DFT results

Hf3Rh3Ni2B (P-62m), neutral V_Ni center, 27-atom supercell, referenced to the pure elements; r2SCAN meta-GGA; formation energy 1.61 eV
BaCaLa (P4/nmm), neutral Ca_La center, 24-atom supercell, referenced to the pure elements; r2SCAN+SOC; formation energy 0.19 eV
MgScPt4Si2 (Amm2), neutral V_Pt center (site 2 of 2), 24-atom supercell, referenced to the pure elements; GGA-PBEsol; formation energy 2.17 eV
fcc zirconium, neutral V_Zr center, 27-atom supercell, referenced to the pure elements; GGA-PBEsol; formation energy 2.29 eV; vs lab value: Zr (β (bcc), Im-3m): vacancy formation energy 1.75 eV
NbW2MoCo8 (P3m1), neutral Mo-on-W antisite (next to 12 Co, 1 Mo and 3 W), 36-atom cell, from the pure elements; HSE06 hybrid DFT (remark: doubtful: it includes the strain energy of another functional's geometry); formation energy 0.07 eV
Au5Cu (P-62m), neutral V_Cu center, supercell size: 36 atoms, chemical potential limit: Cu-rich; r2SCAN+rVV10; formation energy 0.64 eV
Ta2CSi (P63/mmc), neutral Ta vacancy, 32-atom cell, from the pure elements; GGA-PBEsol; formation energy 3.66 eV
MnCoB2 (Pmc2_1), neutral V_Mn center, 32-atom supercell, referenced to the pure elements; GGA-PBEsol; formation energy 2.19 eV
CsMg4SbBi2 (P4/mmm), neutral Bi_i center, 32-atom supercell, referenced to the pure elements; vdW-DF-C09 (remark: doubtful: it includes the strain energy of another functional's geometry); formation energy 1.51 eV
MnCl2Br2 (P-1), neutral V_Cl center, 30-atom supercell, referenced to the pure elements; GAM (remark: doubtful: it includes the strain energy of another functional's geometry); formation energy 0.12 eV
Hf2CoCu3Al2 (P3m1), neutral Al_i center, 32-atom supercell, referenced to the pure elements; GGA-PBEsol; formation energy 0.39 eV
CaLa2In (P4/mmm), neutral V_Ca center, 32-atom supercell, referenced to the pure elements; PET-OMAD-S (machine-learned potential); formation energy 0.88 eV